According to DFT-r2SCAN, a C-on-O substitution complexed with an O vacancy defect in α-alumina (spin state with total moment 0 μB for defect charge 0 and 1 μB for defect charge -1) (remark: a lower electronic state was found; from an extrapolated curve; such barriers missed their lab check, and real ones can be far lower) has a classical hole-capture energy barrier from the crossing of the configuration-coordinate curves, initial charge -1 of 1.56 eV.

According to DFT-r2SCAN, a N-on-O substitution complexed with a Zn vacancy defect in IGZO (InGaZnO4) in P2/m (ordered-cation cell, O site, neighbours 2 Ga + 2 Zn, d_avg = 1.99 Å, M = 1 μB (q = +2), M = 2 μB (q = +1), metastable at q = +2) (remark: the same atoms are lower as another defect; such barriers missed their lab check, and real ones can be far lower) has a classical barrier to electron trapping by the defect in charge state +2, from configuration-coordinate curves of 0.00 eV and a classical hole-capture energy barrier from the crossing of the configuration-coordinate curves, initial charge +1 of 0.15 eV.

At the DFT-HSE06 level, a F-on-O substitution complexed with a Ga vacancy defect in β-gallium oxide in C2/m (Ga site: 4-fold O coordination, mean distance 1.84 Å, O site: 3-fold Ga coordination, mean distance 1.91 Å, net moment 1 μB (q = -1) and 0 μB (q = -2), metastable geometry for q = -2) (remark: such barriers missed their lab check, and real ones can be far lower) shows a classical barrier to electron trapping by the defect in charge state -1, from configuration-coordinate curves of 0.09 eV and a Marcus barrier for electron capture in charge state -1 of 0.10 eV.

According to DFT-r2SCAN, an As-on-O substitution in zinc oxide (ZnO) (spin state with total moment 1 μB for defect charge +4 and 0 μB for defect charge +3) (remark: it has rearranged away from the named sites; one charge is never the lowest (negative U); the same atoms are lower as another defect; an unsure charge correction; one charge would lose its carrier to a band; such barriers missed their lab check, and real ones can be far lower) has a classical hole-capture energy barrier from the crossing of the configuration-coordinate curves, initial charge +3 of 0.42 eV.

At the DFT-HSE06 level, a vanadium-on-Ge substitution in tetragonal germanium dioxide (spin state with total moment 0 μB for defect charge +1 and 1 μB for defect charge 0) (remark: such barriers missed their lab check, and real ones can be far lower) shows a classical barrier to electron trapping by the defect in charge state +1, from configuration-coordinate curves of 0.76 eV, a Marcus barrier for electron capture in charge state +1 of 1.16 eV, a classical hole-capture energy barrier from the crossing of the configuration-coordinate curves, initial charge 0 of 0.00 eV and a Marcus hole-capture barrier, q = 0 of 0.01 eV.

At the DD-r2SCAN level, a Sb-on-Si substitution in disilicon dinitride oxide (Si2N2O) in Cmc21 (spin state with total moment 0 μB for defect charge +1 and 1 μB for defect charge 0) (remark: such barriers missed their lab check, and real ones can be far lower) shows a classical hole-capture energy barrier from the crossing of the configuration-coordinate curves, initial charge 0 of 1.09 eV and a Marcus hole-capture barrier, q = 0 of 0.59 eV.

According to DFT-r2SCAN, a P-on-S substitution in zinc-blende ZnS (spin state with total moment 1 μB for defect charge 0 and 0 μB for defect charge -1) (remark: from an extrapolated curve; such barriers missed their lab check, and real ones can be far lower) has a classical hole-capture energy barrier from the crossing of the configuration-coordinate curves, initial charge -1 of 0.06 eV and a Marcus hole-capture barrier, q = -1 of 0.03 eV.

At the DFT-HSE06 level, a Re-on-Cd substitution in cadmium telluride (CdTe) (M_tot = 4 μ_B at q = +1, M_tot = 5 μ_B at q = 0, metastable state at q = +1) (remark: from an extrapolated curve; such barriers missed their lab check, and real ones can be far lower) shows a classical barrier to electron trapping by the defect in charge state +1, from configuration-coordinate curves of 0.23 eV and a classical hole-capture energy barrier from the crossing of the configuration-coordinate curves, initial charge 0 of 0.11 eV.